DFT results

HSE06-D3(BJ)//r2SCAN+rVV10 with a CCSD(T) cluster correction predicts that the etch step (*O)2SiF2 + CF2(g) → (*O)SiF2-CF2-*O (CF2 inserting into the Si-O back bond) on α-quartz SiO2(0001) with 9.7 F per nm² (1.44 nm² cell) (remark: r2SCAN+rVV10 missed its lab check on barriers) has an activation energy E_a with respect to the adsorbed reactant state of 1.15 eV, an energy of the transition state with respect to the infinitely separated reactants of 0.98 eV, a reverse activation energy of 1.22 eV and an overall activation barrier ΔE‡ (largest uphill difference between any state and a subsequent one) of 1.15 eV.